Ga2NAs [Pm], O dopant on a N site (O_N) (site 3 of 3), 1/6 substitution by SCAN+rVV10 → density of electronic states g(E) within roughly 0.4 eV on either side of the Fermi level 0.136 states/eV per atom
Co2AlGe [Fm-3m], neutral Ge antisite on the Al site (Ge_Al), periodic cell with 32 atoms by PBEsol+DMFT → maximum PM-phase persistent d-shell moment 0.340 Bohr magnetons, maximum equal-time d-shell moment 1.349 Bohr magnetons
AlB5N6 [P3m1], Ga dopant on a B site (Ga_B) (site 5 of 5), 5% Ga doping by HSE06 → calculated widest DOS gap near the Fermi level EF 4.382 eV, calculated energy of the lowest unoccupied state relative to the highest occupied state 4.382 eV
LaPtGa2 [Cmcm], (100) surface, 8.7 Å film by r²SCAN+SOC (remark: doubtful: it includes the strain energy of another functional's geometry) → surface energy 1.24 J/m2
Ag3GaTe4 [I-42m] by r²SCAN → cell length a 6.248 Å, lattice parameter c 12.63 Å
Sr5InGe2 [Fmmm], neutral Sr-site vacancy (V_Sr) (14-fold site), 32-atom supercell, referenced to the pure elements by r²SCAN → defect formation enthalpy ΔHf 1.53 eV
Ni3Zn3Ga [R-3m], Si dopant on a Ga site (Si_Ga), 1/4 substitution by PET-OMat-S (machine-learned potential) → substitution energy -0.10 eV
WSi2C3, film with its surfaces parallel to the (010) planes, ≈14-Å-thick layer, indices in the ordered crystal's lattice basis by r²SCAN → calculated Eg 0.00 eV
Pt5PdCu4 [P4/mmm], (110) surface, 3.9 Å film by HSE06 (remark: doubtful: it includes the strain energy of another functional's geometry) → surface energy 1.91 J/m2
MoSiGe [Cmmm] by PBEsol → density of electronic states g(E) within roughly 0.4 eV on either side of the Fermi level 0.182 states/eV per atom
La2Au4Al3Si [P-4m2], Pt substituting for Au (site 1 of 3), 1 in 16 by r²SCAN → density of electronic states g(E) within roughly 0.4 eV on either side of the Fermi level 0.470 states/eV per atom
hafnium oxide [C2/m] by WC → calculated minimum direct band gap 4.983 eV [experiment: HfO2 (phase not stated): smallest direct gap = 5.9 eV]